Task: estimate the r2SCAN-D4//ωB97X-D3(BJ) result for the gas-phase dissociative ionization e⁻ + InMe(SiMe3) → In(SiMe3) + CH3⁺ + 2 e⁻ (remark: not checked against measurements).
Answer: 0 K thermochemical threshold energy 11.59 eV